underdense amorphous InGaZnO4 of density 4.75 g/cm³, O atom (bonded to 1 In, 1 Ga and 2 Zn; 3.41 Å from the defect) at interstitial H (charge +1; as a hydroxyl; nearest metals Zn at 2.4 Å, Ga at 2.5 Å, Zn at 2.7 Å, Zn at 3.3 Å and Zn at 3.3 Å) by LAK on r2SCAN geometries (remark: such values missed their lab check; a learned potential made the glass; includes a lasting rearrangement of the glass) => ¹⁷O quadrupolar coupling constant C_Q -1.63 MHz
AlMe3 adsorbed on dried amorphous SiO2, with strained, exposed Si and 1.4 free OH per nm², associative (non-dissociative) adsorption at 0.69 nm⁻² by RPA+rSE@PBEsol//r2SCAN+rVV10 (remark: not checked against measurements; partly dissociated, with a bond stretched by over 18%; one small patch, and a learned potential made the glass; counts from the monomer, though the vapour can be largely dimers; the surface is metastable, as it has a lower form; at best metastable, as a reacted form is lower in r2SCAN+rVV10) => adsorption energy E_ads (negative = exothermic) -1.45 eV
monoclinic HfO2 [P21/c], W on Hf's site, charge -2, spin 1, about C1 symmetry, nucleus: O with 2 Hf at 2.01 to 2.04 Å and 1 W at 2.05 Å, 2.05 Å from the atom with the most spin by DFT-HSE06 (remark: this charge is never the stable one) => a_iso(¹⁷O) -3.06 MHz, ¹⁷O dipolar hyperfine coupling T (A∥ = a_iso + 2T) 3.78 MHz, ¹⁷O NQCC 1.91 MHz, nuclear quadrupole coupling asymmetry η 0.87, spin density integrated over the atom's Voronoi cell 0.094 electrons, spin-up minus spin-down s occupation in the atom's PAW sphere 0.001 electrons